BaInIrO6 (P312), 193Ir Mössbauer spectrum | r2SCAN | Mössbauer quadrupole splitting of iridium: 2.35 mm/s | V_zz at the Ir nucleus: 13.8 ×10²¹ V/m² | asymmetry parameter of the electric field gradient at Ir: 0.83